DFT results

Formula, Case, Method, Remark, Result
splitting of the Si–Cl bond in Si(SiH3)3–Cl (a cluster mimicking Si after halogen-based etching) on reaction with NH3 under aqueous conditions, "1 M etchant, 3 more waters treated explicitly, associative channel", PBE0-D3(BJ)/SMD//B3LYP-D4, this method missed its lab check, "G(reactant complex) − G(separated reactants) at 25 °C 27.7 kJ/mol; Gibbs free energy of the first transition state (Si-N bond formation) relative to the separated reactants at 25 °C 44.3 kJ/mol; relative Gibbs energy of the intermediate adduct (25 °C, separated reactants taken as zero) 8.7 kJ/mol"
the reaction Ir(C2H4)(acac)* → Ir(acac)* + C2H4* on Ir(211), acac: acetylacetonate, harmonic transition-state theory on optB88-vdW//rev-vdW-DF2, the same calculation in rev-vdW-DF2 missed its lab check on barriers; DFT didn't follow the whole path, "lg(k_fwd/s⁻¹) at 200 °C 9.1; lg(k_fwd/s⁻¹) at 300 °C 9.7; lg(k_fwd/s⁻¹) at 400 °C 10.1; 300 °C reverse rate constant per site at unit coverages, log10(k/s⁻¹) 7.3"